Within HSE06 hybrid DFT, an N vacancy near the interface of Si3N4 on polar GaN surfaces (a-Si3N4/GaN(0001) Ga-face, interface 1, 5.5 Å into the a-Si3N4, site bonded to 3 Si, E_F = E_VBM(GaN), N2 molecule reference) (remark: one site in one model; includes a wider rearrangement of the stack; the defect moves or rebonds away from this site; not converged with the cell's size; not checked against measurements) is found to have an E_form(q = -1) of 4.49 eV. a metal-ferroelectric-metal stack of (001)-oriented P4mm BaTiO3 and Pt(001) electrodes at zero bias (13 cation planes thick, ending in TiO2, fcc Pt strained to fit the film, abrupt single-domain model) was studied in spin-polarized r2SCAN+rVV10 on geometries relaxed without spin (remark: the same calculation in r2SCAN+rVV10 missed its lab check; carriers spilled into the film in r2SCAN+rVV10, so barriers and fields reflect a pinned band edge, not the interface; includes any change in the interface's bonding), where its electron barrier with polarization pointing away from the electrode minus that with it pointing toward the electrode equals 0.53 eV. Zr(OiPr)4 adsorbed on hydroxylated α-Al2O3(0001), with 15.3 bridging OH per nm² (molecular adsorption, coverage 0.73 nm⁻²) was studied in HSE06-D3//r2SCAN+rVV10 (remark: not checked against measurements; counts from the monomer, though the vapour can be largely dimers), where its adsorption energy, negative when adsorption is favourable equals -2.20 eV. Within HSE06 hybrid DFT, Re on the Zr site (ReZr) in monoclinic ZrO2 (net spin moment: 2 μB for charge -1, 1 μB for charge -2, metastable defect configuration for charge -1) (remark: one charge is never the lowest (negative U); the spin is unsure; such values missed their lab check) is found to have an energy released on relaxing charge state -1 from the equilibrium geometry of charge state -2 to its own of 0.98 eV, a S_HR in charge state -1, from the geometry of charge state -2 of 34, an energy of the effective phonon mode at charge -1, 1D configuration coordinate for the -1/-2 transition of 23 meV, an energy released on relaxing charge state -2 from the equilibrium geometry of charge state -1 to its own of 0.87 eV, a S_HR in charge state -2, from the geometry of charge state -1 of 26 and an energy of the effective phonon mode at charge -2, 1D configuration coordinate for the -1/-2 transition of 26 meV. Within HSE06 on r2SCAN geometries (VASP), N_C at the (4,1) SF on (0001) in hexagonal SiC in No. 186 (4H, Zhdanov sequence towards the Si face, q = +1) (remark: not checked against measurements; uncertain by about 0.005 eV from the potential step across the fault) is found to have a segregation energy (on the site nearest the fault plane, negative if bound, from the bulk's hexagonal site, from the side of the polar fault on which the guest's energy is lower) of 0.095 eV and a segregation energy (on the lowest site near the fault, negative if bound, from the bulk's hexagonal site, from the side of the polar fault on which the guest's energy is lower) of 0.036 eV. Within RPBE//rev-vdW-DF2, *CH2CH2OH + *O → *CHCH2OH + *OH on Ru(0001) is found to have a transition-state energy relative to the separately adsorbed reactants of 1.42 eV. Al on the In site (AlIn) in zinc-blende InAs (electrically neutral) was studied in r2SCAN + T-matrix (remark: not checked against measurements; the host's gap nearly or wholly closes in this functional), where its frequency of resonant phonon scattering equals 2.5 THz. Within ωB97M-V/SMD//B3LYP-D4 with no outer waters, the SO3 dianion in water (singlet; ligand, in any protonation state: sulfite) is found to have an IAO partial charge of the most negatively charged donor atom of -1.2 e. Interstitial Ni (Ni_i) in orthorhombic Ta3N5 was studied in r2SCAN with HSE06 band edges (remark: a lower state may be missing; less sure for a partly filled d or f shell), where its (3+/2+) triple donor level above the valence band equals 0.43 eV, its (3+/2+) triple donor level below the conduction band equals 1.84 eV, its (2+/1+) double donor level above the valence band equals 1.02 eV, its (2+/1+) double donor level below the conduction band equals 1.25 eV, its (1+/0) donor level above the valence band equals 1.74 eV and its (1+/0) donor level below the conduction band equals 0.53 eV. A Hf atom (in C4H14HfN3; bonded to 3 N, and to 2 O of the surface) of the adsorbed product of the step O-Hf(C5H5)(NMe2)2* + NH3 → O-Hf(NH2)(NMe2)2* + CpH (earlier: HfCp(NMe2)3 binds at O-H and loses NMe2 as HNMe2) on α-cristobalite SiO2(101) with 4.9 single silanols per nm² (coverage 0.61 per nm²) was studied in HSE06 ΔSCF on r2SCAN+rVV10 geometries (remark: not checked against measurements; the product may have lower forms; less sure for a transition metal in a compound), where its ΔBE(Hf 4f7/2) relative to Hf bonded to 3 N and 5 C in HfCp(NMe2)3(g) equals 0.69 eV. Within RPBE//rev-vdW-DF2, atomic F adlayer on Si-terminated CoSi2(111) (surface cell area 1.12 nm²) (remark: not checked against measurements; the surface itself rearranges; may be far too high, as forms that rebuild the surface were set aside) is found to have an adlayer formation energy per adsorbate at 16.1/nm², with gas-phase F2 as the reference state of -3.38 eV and an adlayer formation energy per adsorbate at 17.0/nm², with gas-phase F2 as the reference state of -3.33 eV. Within RPBE//rev-vdW-DF2, CH2CH(ads) → C2H2(ads) + H(ads) on Al-terminated Al3Ti(110) (remark: not checked against measurements) is found to have a reaction energy with each species adsorbed separately of 0.14 eV. Substitutional Ag (AgW) in cubic W in No. 229 was studied in LAK + defect scattering theory (remark: spin-orbit coupling would change it), where its residual resistivity per atomic percent in the dilute limit equals 15.4 μΩ cm per at.%. Within DFT (PBEsol), perovskite SrTiO3 with 4 Sr replaced by Ba in a supercell of 8 formula units (one quasi-random cell, (001) film at -1% biaxial strain, space group P42mc, pseudocubic axes a ≤ b) (remark: not checked against measurements; for one orientation of the dopants; omits the quantum motion that keeps real SrTiO3 non-polar; includes local shifts around the defects) is found to have an average Ti polar off-centering along a of 0.000 Å, a mean polar displacement Δ_Ti along b of 0.000 Å and an average c-axis polar displacement of titanium atoms of 0.141 Å. Within r2SCAN+rVV10, the reaction In-O + H2O → In-OH + H-O of one molecule with one In-O bond in amorphous In2O3 (at one 2.07 Å bond picked for a low transition state and for a low product, with the attacked In bonded to 5 O, and the leaving O to 3 In at angles of 90° and 143° to the bond) (remark: barely checked against measurements; a learned potential made the glass; other bonds change too; probably about 0.2 eV too low, to judge by coupled cluster on molecules; the search is unsure in glasses with a metal; includes the molecule's move from another atom, where it may react more easily; the attacked bond doesn't fully break; a higher saddle may lie on the way) is found to have an activation energy E_a from the lowest-energy pre-reaction state at the bond of 0.11 eV. Within HSE06 hybrid DFT, monoclinic (P21/c) ZrO2 with Al on 3.12% of the cation sites, Gd on 3.12% of the cation sites and compensating vacancies on 1.56% of the O sites (stress-free, one quasi-random Zr30AlGdO63 cell) (remark: not checked against measurements; 4f levels left out) is found to have a theoretical band gap (counting any defect levels) of 5.27 eV.